Simulation summary

At the r²SCAN level, Al₂AgMgSr in Imm2 shows a D(E) averaged from about 0.4 eV below to about 0.4 eV above EF of 0.456 states/eV per atom.